HISS run on V7Pt (I4/mmm), W substituting for V (next to 4 Pt and 10 V), 1 in 28 finished: D(E) averaged from about 0.4 eV below to about 0.4 eV above E_F = 0.530 states/eV per atom